Simulation summary

When an ordered monolayer of the aminosilane C14H16F17NSi (O-H* + R-SiMe2(NMe2) → O-SiMe2R* + HNMe2, R = 1H,1H,2H,2H-perfluorodecyl) on 4H-SiC(0001), with one OH on each top Si atom (surface density 3.05 molecules per nm², 1 in each cell) is calculated with r²SCAN+rVV10 on rev-vdW-DF2 geometries (remark: this kind of calculation missed its lab check; on the hexagonally stacked one of this polytype's two terraces; such changes were mostly too negative; the uncoated slab has two close forms, which differ in work function; the reference surface relaxed to a lower form), the ΔWF upon coating (vacuum-level offset, band bending not included) is 1.00 eV.